Computed values

crystal, symmetry, system, method, remark, result
SnF4(001) surface, -, "reaction Sn(C2H5)2* + F* + C2H6(g) → Sn(C2H5)3* + HF(g) at a top Sn atom (originally bonded to 6 F), 1.65 nm² surface cell", HSE06-D3(BJ)//r2SCAN+rVV10, not checked against measurements; a state may be metastable, reaction energy of the ligand's uptake 1.73 eV
glassy MgAl2O4, -, "one triplet O2 molecule, at the bottleneck of one simulation cell, centered 1.05 Å from the nearest atom of the unperturbed glass, shortest guest–host contact O···Al 2.02 Å", r2SCAN on r2SCAN+rVV10 geometries, "not checked against measurements; a learned potential made the glass; bonds of the glass change; the search can miss sites where the gas takes an electron or reacts; for the intact gas, which may also react with the glass; what the saddle joins is unconfirmed; the gas is partly an ion, which semilocal DFT favours; some of the gas's spin passes to the glass; another electronic state may be lower; a lower path may be missing; the top is approximate, as no saddle converged", "barrier to permeation (highest point of the easiest path through the glass, relative to the free gas) 3.74 eV; barrier to diffusion (highest point of the easiest path through the glass, relative to the lowest site) 2.09 eV"
HfSiO4, I41/amd, "F on O's site next to Si on Hf's site, charge 0, spin 1/2, about C1 symmetry, nucleus: Si with 3 O at 1.70 to 1.75 Å, part of the defect and with the most spin", hybrid DFT (HSE06), the isotropic part lacks core polarization, principal ²⁹Si hyperfine value (smallest in size) -2312 MHz; principal ²⁹Si hyperfine value (middle in size) -2314 MHz; principal ²⁹Si hyperfine value (largest in size) -2476 MHz
alpha-Al2O3, R-3c, "N on O's site next to Y on Al's site, charge 0, spin 1/2, about C1 symmetry, nucleus: Al with 5 O at 1.86 to 2.01 Å and 1 N at 1.99 Å, 1.99 Å from the atom with the most spin", hybrid DFT (HSE06), the isotropic part lacks core polarization, principal ²⁷Al hyperfine value (smallest in size) -11.2 MHz; principal ²⁷Al hyperfine value (middle in size) -16.1 MHz; principal ²⁷Al hyperfine value (largest in size) -16.2 MHz
Ni(CH2CHCH2) adsorbed on silicon-terminated NiSi2(111) after deposition of 7.8 at./nm² of silicon, -, surface cell area 1.15 nm², rev-vdW-DF2, the surface itself rearranges, shortest bond from adsorbate Ni to surface Si 2.30 Å; shortest bond from adsorbate Ni to surface Ni 2.63 Å; shortest bond from adsorbate C to surface Si 1.92 Å; longest C-H bond length within the adsorbate 1.11 Å; longest Ni-C bond length within the adsorbate 2.13 Å; longest C-C bond length within the adsorbate 1.50 Å
"solid Ti(C17H29)(C7H7) (C17H29 has SMILES CC(C)(C)c1cc(C(C)(C)C)[c-](C(C)(C)C)c1, C7H7 has SMILES C1=CC=C[CH-]C=C1)", -, "molecular crystal, SG P21/c, 4 f.u./primitive cell, hypothetical packing modeled on the Zr analog", rev-vdW-DF2, -, density 1.213 g/cm³; lattice constant along the unique axis 20.604 Å
sinoite (Si2N2O), -, "N on the O site neighboring N on the O site, charge -1, spin 1/2, about Cs symmetry, nucleus: O with 2 Si at 1.62 Å, 5.19 Å from the atom with the most spin, mean of 2 alike", hybrid DFT (HSE06), this charge is never the stable one, principal ¹⁷O hyperfine value (smallest in size) -2.02 MHz; principal ¹⁷O hyperfine value (middle in size) -2.07 MHz; principal ¹⁷O hyperfine value (largest in size) -3.24 MHz; core-polarization part of the isotropic ¹⁷O hyperfine coupling 0.23 MHz
amorphous In-Ga-Zn-O (In:Ga:Zn = 5:1:6), -, "In atom (neighbours O at 2.08, 2.08, 2.09 and 2.41 Å; H at 1.71 Å; nearest metal Zn at 2.84 Å; 1.71 Å from the defect) at an O vacancy with one H 3.3 Å away (charge -1; as H on metal; the missing O was bonded to 2 In and 2 Zn; the metals nearest to the vacant site are In at 1.6 Å, Zn at 1.8 Å, Zn at 2.0 Å, Zn at 2.3 Å and Zn at 3.6 Å)", r2SCAN ΔSCF, "not checked against measurements; a learned potential made the glass; it may ionize in a larger cell; metals trap two of the electrons, and in HSE06 such forms are almost never as stable as charge +1; without the cell's charged background, about 0.2 eV higher per unit of positive charge", core-level In 3d binding-energy shift (relative to its element's mean in the defect-free film) -0.48 eV
AlN, -, "Ge on the Al site neighboring S on the N site, charge +1, spin 1/2, about Cs symmetry, nucleus: S with 3 Al at 2.23 to 2.27 Å and 1 Ge at 2.34 Å, part of the defect, 2.34 Å from the atom with the most spin", DD-PBE0 on HSE06 geometries, this charge is never the stable one; the isotropic part lacks core polarization, isotropic ³³S hyperfine coupling a -0.60 MHz; axial ³³S hyperfine coupling b (A∥ = a + 2b) -0.32 MHz
protonolysis reaction In(CH3)3 + CH3C(O)OH → In(CH3C(O)O)(CH3)2 + CH4 in the gas phase, -, -, PBE0-D3(BJ)//ωB97X-D3(BJ), -, reaction enthalpy at 298 K -155.5 kJ/mol
W replacing Si at the Ru(0001)/C54 TiSi2(001) coincidence interface, -, "most stable site, one solute atom per 0.79 nm², matched at 1:3 surface cells, rotated by 29.9°, Ru strained by 2% and 1.4%, with a the shortest axis and c the longest", DFT (r2SCAN), "an idealized interface, with no sites tried inside the Ru", shortest W-Si distance from the solute 2.54 Å; shortest W-Ti distance from the solute 2.60 Å; shortest W-Ru distance from the solute 2.62 Å; Bader charge of the W solute -0.01 e; Voronoi volume of the W solute 13.9 Å³
the reaction SiH2I2* → SiHI2* + H* on Ni/Si-terminated NiSi(111) precovered with 1.9 (EtCp) per nm², -, 1.54 nm² cell, harmonic transition-state theory on rev-vdW-DF2, this method missed its lab check on clean surfaces' barriers; the saddle has no imaginary mode on a rigid slab, "log10 of the forward rate constant in s⁻¹ (200 °C) 12.1; log10 of the forward rate constant in s⁻¹ (300 °C) 12.1; log10 of the forward rate constant in s⁻¹ (400 °C) 12.1; log10 of the backward rate constant in s⁻¹ (300 °C, per site at unit coverages) 2.8; log10 of the reaction probability per collision from the gas (300 °C, if the layer doesn't block it) 0.0"
rutile SnO2, -, "Ni on the Sn site, charge -2, spin 1, about D2h symmetry, nucleus: Sn with 6 O at 2.01 to 2.09 Å, 3.68 Å from the atom with the most spin, mean of 4 alike", DD-PBE0 on HSE06 geometries, -, net spin on the atom (in its Voronoi cell) 0.002 electrons
clean monoclinic HfO2(001) surface, -, "Cl atom (bonded to Cl, and to Hf of the surface) of intact adsorbed Cl2, adsorbate coverage of 0.95 per nm²", PBEsol ΔSCF on r2SCAN+rVV10 geometries, "its lab check passed, but had no case like this; the surface is metastable, as it has a lower form; partly dissociated, with a bond stretched by over 18%; at best metastable, as a reacted form is lower; a bond of the surface opens", "core-level Cl 2p3/2 binding energy (from the vacuum level of the adsorbate-free surface, calibrated to one measured line) 204.35 eV"
OH on a free-standing MoSe2 monolayer, -, "coverage 0.66 per nm², reacted: split into O (on Mo) and SeH (with Se from the surface, unbound), 1 O-H bond opened", HSE06-D3//r2SCAN+rVV10, not checked against measurements; other products may be lower, reactive adsorption energy from the gas (negative if exothermic) -0.11 eV
c-BN, -, "Mg on the B site, overall spin moment 1 μB when the defect charge is 0, 0 μB when it is -1", hybrid DFT (HSE06), "from an extrapolated curve; such barriers missed their lab check, and real ones can be far lower", classical capture barrier from the configuration-coordinate curves (hole capture at charge -1) 0.07 eV; Marcus capture barrier (hole capture at charge -1) 0.03 eV
quartz (SiO2), "P3_221, trigonal", "N on the O site neighboring Na in an interstitial position, charge +1, spin 1/2, about C1 symmetry, nucleus: O with 2 Si at 1.60 to 1.62 Å, 2.68 Å from the atom with the most spin", r2SCAN on HSE06 geometries, in a test radical the isotropic part was over 25% off the all-electron value, isotropic ¹⁷O hyperfine coupling a -3.94 MHz; axial ¹⁷O hyperfine coupling b (A∥ = a + 2b) -8.29 MHz
amorphous Ga-Zn oxide (Ga:Zn = 2:1), -, "O atom (bonded to 3 Ga; to 2 Ga and 1 Zn without the defect; 3.12 Å from the defect) at an O vacancy (charge +2; the missing O was bonded to 2 Ga and 1 Zn; nearest metals Ga at 2.3 Å, Ga at 2.5 Å, Ga at 2.6 Å, Zn at 3.1 Å and Ga at 3.4 Å)", DFT (r2SCAN), such values missed their lab check; a learned potential made the glass, quadrupole coupling C_Q of ¹⁷O 3.90 MHz; field-gradient asymmetry η 0.83
protolytic elimination of CH4 from SiCl(CH3)3 + CH3SH to form SiCl(CH3)2(SCH3) in the gas phase, -, -, PBE0-D3(BJ)//ωB97X-D3(BJ), -, reaction enthalpy at 298 K -62.8 kJ/mol
A-La2O3, -, "F on the O site neighboring N on the O site, charge -2, at a 6-fold site of O and a 4-fold site of O, C1 symmetry, local vibrational mode: the only one", DFT (r2SCAN), "its lab check passed, but had no case like this; may lie within the host's longitudinal optical band", "harmonic wavenumber 582 cm-1; harmonic wavenumber (70-site cell, one k-point) 591 cm-1; harmonic wavenumber (¹⁵N in place of ¹⁴N at the defect's N) 568 cm-1"
"dissociation of adsorbed SiH3CH3 into adsorbed SiH2CH3 and H on the F-covered, Si-terminated Mo3Si(110) surface (17.7 F nm⁻²)", -, surface cell area 1.35 nm², RPBE//rev-vdW-DF2, "the surface itself rearranges; the layer rearranges into a higher form than its reference, and a lower one may exist; an adsorbed state may be short-lived", reverse activation barrier from the separately adsorbed products 1.25 eV
cubic In2O3, -, "Cd on the In site, charge +1, spin 1, on the In site with 6 O at a mean 2.19 Å, about C2 symmetry, nucleus: O with 3 In at 2.16 to 2.19 Å and 1 Cd at 2.25 Å, 2.84 Å from the atom with the most spin, mean of 2 alike", hybrid DFT (HSE06), "a lower, rearranged state exists", isotropic ¹⁷O hyperfine coupling a -6.00 MHz; axial ¹⁷O hyperfine coupling b (A∥ = a + 2b) -10.0 MHz; quadrupole coupling eQVzz/h of ¹⁷O -2.32 MHz; field-gradient asymmetry η 0.82; net spin on the atom (in its Voronoi cell) 0.120 electrons; net s spin on the atom (in its PAW sphere) 0.003 electrons
O vacancy near the interface of orthorhombic Hf0.5Zr0.5O2(100) on amorphous Al2O3, -, "site bonded to 2 Hf and 1 Zr, 2.1 Å on the orthorhombic Hf0.5Zr0.5O2 side of interface 1", DFT (r2SCAN), one site in one model; shallow levels aren't counted, stable charge with the Fermi level at the VBM of orthorhombic Hf0.5Zr0.5O2 2 e; stable charge with the Fermi level at the CBM of orthorhombic Hf0.5Zr0.5O2 0.00 e
the gas-phase protolysis MoCl3F + HF → MoCl2F2 + HCl, -, -, transition-state theory with Eckart tunneling on PBE0-D3(BJ)//ωB97X-D3(BJ), the same calculation in ωB97M-V missed its lab check on rates, "log10 of the rate constant in cm³ molecule⁻¹ s⁻¹ (100 °C, high-pressure limit) -19.3; log10 of the rate constant in cm³ molecule⁻¹ s⁻¹ (200 °C, high-pressure limit) -18.0; log10 of the rate constant in cm³ molecule⁻¹ s⁻¹ (300 °C, high-pressure limit) -17.1; log10 of the rate constant in cm³ molecule⁻¹ s⁻¹ (400 °C, high-pressure limit) -16.4"